Computed values

- Mg2Ag3PdAl4 (P1), +1.6% uniaxial strain along [100]: r²SCAN electronic density of states near the Fermi level (within about 0.2 eV) 0.269 states/eV per atom, strain-induced change in total energy 1.525 meV per atom, uniaxial stress (tension positive) 1.472 GPa
- tetragonal Fe1 Ni4 Sn1 Zn2 (P4/mmm): HSE06 (remark: not the ground state) electronic density of states near the Fermi level (within about 0.2 eV) 0.287 states/eV per atom, DOS spin polarization near EF -22.08 %, largest local magnetic moment (spin contribution) 3.482 Bohr magnetons
- orthorhombic Ca2 Ru2 Zn1 (Immm): rev-vdW-DF2 electronic density of states near the Fermi level (within about 0.2 eV) 0.412 states/eV per atom
- rhombohedral Al1 Mo1 O2 (R-3m), at 16 GPa: GGA-PBEsol electronic density of states near the Fermi level (within about 0.2 eV) 0.227 states/eV per atom, average vF 7.119 10⁵ m/s
- tetragonal Al5 N2 P2 Sb1 (I-4m2): HSE06 (remark: doubtful) electronic density of states near the Fermi level (within about 0.2 eV) 0.111 states/eV per atom
- Ca2RhZnO6 (C2/m): LDA electronic density of states near the Fermi level (within about 0.2 eV) 0.704 states/eV per atom, DOS spin polarization near EF -0.16 %, largest local magnetic moment (spin contribution) 0.690 Bohr magnetons
- trigonal Mo1 Nb2 Se4 Te2 (P3m1), -1% uniaxial deformation along [1-100]: rev-vdW-DF2 electronic density of states near the Fermi level (within about 0.2 eV) 0.816 states/eV per atom, strain-induced change in total energy 0.915 meV per atom, uniaxial stress (tension positive) -1.102 GPa
- orthorhombic Fe3 Ni1 O6 (Cmmm): HSE06 electronic density of states near the Fermi level (within about 0.2 eV) 0.087 states/eV per atom, DOS spin polarization near EF -56.07 %, largest local magnetic moment (spin contribution) 4.117 Bohr magnetons